First-principles data

When HfTiSe4 in P-3m1, trigonal is calculated with DFT (LDA), the DOS within ~0.4 eV of EF is 0.256 states/eV per atom.

We ran LDA+SOC on ThRh3 in Pm-3m and found that its DOS within ~0.4 eV of EF is 0.975 states/eV per atom.

We ran vdW-DF on a neutral vacant In site (Va_In) in B1 indium monophosphide (supercell size: 32 atoms) and found that its DOS within ~0.4 eV of EF is 0.545 states/eV per atom.

We ran rev-vdW-DF2 on TaMo3S6Se2 in Pm, monoclinic (remark: doubtful: the average over energy may be far from the value at the Fermi level itself, and can even change the other way) and found that its DOS within ~0.4 eV of EF is 0.253 states/eV per atom.

We ran r²SCAN+D3(BJ) on As substituting for Te in HfZrSe3Te in P3m1 (1 in 4) and found that its DOS within ~0.4 eV of EF is 0.186 states/eV per atom.

We ran DFT-PBEsol on a P substitutional on B (P_B) (site 3 of 3) in hP12-tungsten diboride (substitution level 1/32) and found that its DOS within ~0.4 eV of EF is 0.292 states/eV per atom.

When HfW2MoN4 in Pm is calculated with DFT-r2SCAN, the DOS within ~0.4 eV of EF is 0.397 states/eV per atom and the mixing enthalpy with respect to Pmn21 W3MoN4 and Pmn21 Hf3MoN4 is -100.7 meV atom⁻¹.

We ran DFT-PBE on Pt3PdSi2 in C222, orthorhombic and found that its DOS within ~0.4 eV of EF is 0.310 states/eV per atom.

We ran DFT-PBEsol on NiRu3Al4 in Im-3m, cubic (remark: doubtful) and found that its DOS within ~0.4 eV of EF is 0.535 states/eV per atom.

We ran DFT-r2SCAN on ZrTi2C3 in P-3m1 and found that its DOS within ~0.4 eV of EF is 0.138 states/eV per atom.

When a neutral Co-on-Al antisite (Co_Al) (next to 6 Al and 4 Co) in HfCo4Al8 in C2/m, monoclinic (supercell size: 26 atoms) is calculated with WC, the DOS within ~0.4 eV of EF is 0.724 states/eV per atom.

We ran DFT-PBEsol on a neutral vacant N site (Va_N) in Ni2NH in P-4m2, tetragonal (supercell size: 32 atoms) and found that its DOS within ~0.4 eV of EF is 0.451 states/eV per atom.

When half-Heusler MgCuBi in F-43m is calculated with PBE+D3, the DOS within ~0.4 eV of EF is 0.192 states/eV per atom.

We ran rSCAN on Sr2HfRuO6 in I4/m and found that its DOS within ~0.4 eV of EF is 0.239 states/eV per atom, its electron spin polarization in an energy window around EF is -98.99 % and its largest local magnetic moment (spin contribution) is 1.445 μ_B.

We ran DFT (LDA) on cubic Laves phase ScNi2 and found that its DOS within ~0.4 eV of EF is 0.824 states/eV per atom.

When orthorhombic tungsten(IV) telluride is calculated with DFT (LDA), the DOS within ~0.4 eV of EF is 0.304 states/eV per atom.

When a neutral vacant Zr site (Va_Zr) in ZrNbCN in R3m, rhombohedral (supercell size: 28 atoms) is calculated with DFT-r2SCAN, the DOS within ~0.4 eV of EF is 0.246 states/eV per atom.

When a Ge substitutional on Si (Ge_Si) (site 1 of 4) in Ti3IrSi4 in Pm, monoclinic (substitution level 1/16) is calculated with DFT-PBEsol, the DOS within ~0.4 eV of EF is 0.563 states/eV per atom.

When Sr2TiFeO6 in Fm-3m, cubic is calculated with rVV10+U, the DOS within ~0.4 eV of EF is 0.248 states/eV per atom, the electron spin polarization in an energy window around EF is 54.06 % and the largest local magnetic moment (spin contribution) is 3.749 μ_B.

We ran DFT-r2SCAN on a Na substitutional on Ba (Na_Ba) in BaSr in Pm-3m, cubic (substitution level 1/16) and found that its DOS within ~0.4 eV of EF is 1.428 states/eV per atom.

We ran DFT-PBEsol on Mg2Mn2N in Cmmm, orthorhombic and found that its DOS within ~0.4 eV of EF is 0.692 states/eV per atom and its largest local magnetic moment (spin contribution) is 3.828 μ_B.

When LiLaIn6 in P4/mmm, tetragonal is calculated with DFT-PBE, the DOS within ~0.4 eV of EF is 0.470 states/eV per atom.

When Ti8Al2C3N3 in P3m1, trigonal is calculated with DFT-PBE, the DOS within ~0.4 eV of EF is 0.434 states/eV per atom.

When ZrTiPt2Si4 in Pm is calculated with DFT-r2SCAN (remark: doubtful: the average over energy may be far from the value at the Fermi level itself, and can even change the other way), the DOS within ~0.4 eV of EF is 0.382 states/eV per atom.